tetragonal MnTaWO6 (space group P4_2nm)
functional: r2SCAN+U
average on-site force constant of Mn: 141 N/m
average on-site force constant of Ta: 439 N/m
average on-site force constant of W: 506 N/m
average on-site force constant of O: 223 N/m

NaTiF4 (space group Pbcn)
functional: r2SCAN+U
average on-site force constant of Na: 60 N/m
average on-site force constant of Ti: 364 N/m
average on-site force constant of F: 118 N/m

B3 BeTe
functional: r2SCAN
average on-site force constant of Be: 105 N/m
average on-site force constant of Te: 145 N/m

monoclinic CrSnSe3 (space group P2_1/m)
functional: r2SCAN+rVV10
average on-site force constant of Cr: 148 N/m
average on-site force constant of Sn: 116 N/m
average on-site force constant of Se: 102 N/m

monoclinic ZnCoSi2O6 (space group C2/c)
functional: r2SCAN+U
average on-site force constant of Zn: 196 N/m
average on-site force constant of Co: 174 N/m
average on-site force constant of Si: 729 N/m
average on-site force constant of O: 331 N/m

MnFe2Sb2(PO4)6 (space group R-3)
functional: r2SCAN+U
average on-site force constant of Mn: 71 N/m
average on-site force constant of Fe: 270 N/m
average on-site force constant of Sb: 653 N/m
average on-site force constant of P: 1001 N/m
average on-site force constant of O: 361 N/m

cubic Rb3BiO3 (space group P2_13)
functional: r2SCAN
average on-site force constant of Rb: 40 N/m
average on-site force constant of Bi: 339 N/m
average on-site force constant of O: 122 N/m

breyite (CaSiO3)
functional: r2SCAN
average on-site force constant of Ca: 122 N/m
average on-site force constant of Si: 755 N/m
average on-site force constant of O: 311 N/m

tetragonal Al2IrO6 (space group P4_2/mnm)
functional: r2SCAN
average on-site force constant of Al: 270 N/m
average on-site force constant of Ir: 838 N/m
average on-site force constant of O: 282 N/m

triclinic CuWO4
functional: r2SCAN
average on-site force constant of Cu: 186 N/m
average on-site force constant of W: 725 N/m
average on-site force constant of O: 261 N/m

monoclinic Gd2Ti4O11 (space group C2/c)
functional: r2SCAN
average on-site force constant of Gd: 188 N/m
average on-site force constant of Ti: 394 N/m
average on-site force constant of O: 213 N/m

triclinic Rb4CuSi2O7 (space group P-1)
functional: r2SCAN
average on-site force constant of Rb: 42 N/m
average on-site force constant of Cu: 237 N/m
average on-site force constant of Si: 720 N/m
average on-site force constant of O: 265 N/m

triclinic Na2Cu2Si4O11 (space group P-1)
functional: r2SCAN
average on-site force constant of Na: 55 N/m
average on-site force constant of Cu: 230 N/m
average on-site force constant of Si: 750 N/m
average on-site force constant of O: 344 N/m

tetragonal Al2TeO6 (space group P4_2/mnm)
functional: r2SCAN
average on-site force constant of Al: 309 N/m
average on-site force constant of Te: 802 N/m
average on-site force constant of O: 298 N/m

monoclinic NaC6O2Br4 (space group P2_1/c)
functional: r2SCAN+rVV10
average on-site force constant of Na: 44 N/m
average on-site force constant of C: 638 N/m
average on-site force constant of O: 398 N/m
average on-site force constant of Br: 142 N/m

monoclinic Ba3TlBr (space group P2_1/m)
functional: r2SCAN+rVV10
average on-site force constant of Ba: 37 N/m
average on-site force constant of Tl: 39 N/m
average on-site force constant of Br: 32 N/m

KMnF4 (space group P21/c)
functional: r2SCAN+U
average on-site force constant of K: 40 N/m
average on-site force constant of Mn: 418 N/m
average on-site force constant of F: 119 N/m

chalcopyrite-type CuPN2
functional: r2SCAN
average on-site force constant of Cu: 73 N/m
average on-site force constant of P: 673 N/m
average on-site force constant of N: 405 N/m

Cr2ReO6 (space group P42/mnm)
functional: r2SCAN+U
average on-site force constant of Cr: 354 N/m
average on-site force constant of Re: 641 N/m
average on-site force constant of O: 260 N/m

monoclinic NiVO4 (space group C2/m)
functional: r2SCAN+U
average on-site force constant of Ni: 355 N/m
average on-site force constant of V: 558 N/m
average on-site force constant of O: 237 N/m

Sr2DySbO6 (space group P21/c)
functional: r2SCAN
average on-site force constant of Sr: 105 N/m
average on-site force constant of Dy: 278 N/m
average on-site force constant of Sb: 592 N/m
average on-site force constant of O: 186 N/m

LaRh2Si2 (space group I4/mmm)
functional: r2SCAN
average on-site force constant of La: 115 N/m
average on-site force constant of Rh: 205 N/m
average on-site force constant of Si: 156 N/m

orthorhombic InP4N7 (space group Pmn2_1)
functional: r2SCAN
average on-site force constant of In: 39 N/m
average on-site force constant of P: 761 N/m
average on-site force constant of N: 461 N/m

triclinic AgCu3F7 (space group P-1)
functional: r2SCAN
average on-site force constant of Ag: 67 N/m
average on-site force constant of Cu: 212 N/m
average on-site force constant of F: 109 N/m